Task: estimate the transition-state theory on optB88-vdW//r²SCAN+rVV10 result for the reaction Ru(tmm)(CO)3 → Ru(tmm)(CO)2* + CO (Ru(tmm)(CO)3 = tricarbonyl(trimethylenemethane)ruthenium) on amorphous HfO₂ with 6.7 OH/nm² (cell footprint 1.19 nm², gas pressure set to 10 Pa) (remark: r2SCAN+rVV10 missed its lab check on sticking probabilities; one patch of a glass that a learned potential made; with estimated vibrations).
Answer: Arrhenius activation energy at 250 °C, relative to the adsorbed state 1.50 eV, log10 of the first-order rate constant for reaction of the adsorbed species, in s⁻¹, at 250 °C -1.8, decadic logarithm of the reverse reaction rate constant, k in s⁻¹, at 250 °C 9.4 and log10 of the reactive sticking probability at 250 °C -10.8

Q: What does RPBE-D3//r²SCAN+rVV10 give for CH₂ on amorphous SiO₂ with 4.1 OH/nm² (coverage 0.69 per nm², reacted: CH3 (with H from the surface, on O)) (remark: the same calculation in r2SCAN+rVV10 missed its lab check; one small patch, and a learned potential made the glass; the surface is metastable, as it has a lower form; other products may be lower)?
A: The reactive adsorption energy relative to the gas-phase molecule (negative = exothermic) is -3.92 eV.

Q: What does r²SCAN+rVV10 give for SF₄(ads) on clean W(110) (undissociated, 0.88 molecules/nm²) (remark: at best metastable, as a reacted form is lower in r2SCAN+rVV10)?
A: The net charge of the adsorbed species by Bader partitioning is -0.06 e and the Φ(with adsorbate) − Φ(without adsorbate) is -0.89 eV.

Task: estimate the r²SCAN-D4//ωB97X-D3(BJ) result for the gas-phase dissociative electron attachment e⁻ + SnH(OMe)3 → Sn(OMe)3⁻ + H (remark: not checked against measurements).
Answer: thermodynamic threshold (T = 0 K) -0.17 eV

Task: estimate the ωB97M-V//ωB97X-D3(BJ) result for gas-phase abstraction from TaI₅ by atomic hydrogen to form TaI₄ and HI (remark: this method missed its lab check on transition metals' reaction enthalpies; strong spin-orbit coupling is left out).
Answer: ΔrH(298 K) -139.6 kJ mol⁻¹, reaction free energy ΔG at 100 °C and 1 bar -162.0 kJ mol⁻¹, reaction free energy ΔG at 200 °C and 1 bar -167.9 kJ mol⁻¹, reaction free energy ΔG at 300 °C and 1 bar -173.5 kJ mol⁻¹ and reaction free energy ΔG at 400 °C and 1 bar -178.9 kJ mol⁻¹

Task: estimate the PBEsol on r²SCAN+rVV10 geometries result for a freestanding anatase (I41/amd) TiO₂ (101) slab with 4 cation layers (2×1 lateral supercell (A = 39 Å²), top and bottom surfaces each carrying 4 H₂O) (remark: not checked against measurements; these methods wrongly put other TiO2 phases below rutile).
Answer: total energy referenced to the bulk P42/mnm rutile phase and isolated H₂O molecules (T = 0 K) -307.2 meV per cation and parent-crystal energy referenced to the bulk P42/mnm rutile phase -63.4 meV per cation

Q: What does harmonic transition-state theory on r²SCAN+rVV10//rev-vdW-DF2 give for the reaction star-C4* → CCC* + C* on Al/Sc-terminated Al3Sc(111) (star-C4: three bare carbon atoms around a fourth) (remark: the same calculation in rev-vdW-DF2 missed its lab check on barriers)?
A: The log₁₀ of the forward rate constant kf (s⁻¹) at 200 °C is -7.8, the log₁₀ of the forward rate constant kf (s⁻¹) at 300 °C is -4.1 and the log₁₀ of the forward rate constant kf (s⁻¹) at 400 °C is -1.4.

Q: What does LAK on r²SCAN geometries give for an O atom (of a hydroxyl; neighbours Ga at 1.95 Å (which has 4 O), In at 2.24 Å (6 O), In at 2.57 Å (5 O); H at 0.969 Å; 0.97 Å from the defect) at interstitial H (charge +1; as a hydroxyl; nearest metals Ga at 2.5 Å, In at 2.6 Å, In at 2.8 Å, Zn at 2.8 Å and Ga at 2.8 Å) in amorphous form of InGaZnO₄ (remark: such values missed their lab check; a learned potential made the glass)?
A: The nuclear quadrupole coupling constant C_Q of ¹⁷O is -6.05 MHz and the asymmetry parameter of the nuclear quadrupole interaction is 0.57.

Task: estimate the HSE result for polar orthorhombic (Pca21) Hf0.5Zr0.5O2 with Cr on 18.8% of the cation sites and compensating vacancies on 4.69% of the O sites (stress-free, one quasi-random Hf13Zr13Cr6O61 cell) (remark: not checked against measurements).
Answer: ε∞ (mean) 4.54

Task: estimate the rev-vdW-DF2 result for the dissociation of adsorbed NiI₂ into adsorbed NiI and I on the Al/Ni-terminated NiAl(110) surface (remark: this method puts whole depositions too far uphill).
Answer: energy change of the surface reaction, each species adsorbed on its own 0.27 eV

Q: What does r²SCAN give for a ruthenium-on-silicon substitution (RuSi) in cobalt disilicide in Fm3̄m?
A: The q_Bader(Ru) is -0.09 e, the magnetic moment on the Ru atom is 0.0 μB, the V_rel is 3.2 Å^3, the minimum Ru-Co distance is 2.30 Å and the minimum Ru-Si distance is 2.68 Å.

Q: What does ωB97X-D3(BJ) give for gaseous MoHF3⁺ (doublet, cation of: trifluorohydridomolybdenum)?
A: The internuclear separation R(Mo–H) is 1.646 Å, the shortest centre–ligand Mo–F bond distance is 1.761 Å, the longest Mo(center)–F(ligand) distance is 1.782 Å, the smallest fluorine–molybdenum–fluorine angle is 108 deg, the max. bond angle F-Mo-F is 131 deg and the smallest F–Mo–H bond angle is 99 deg.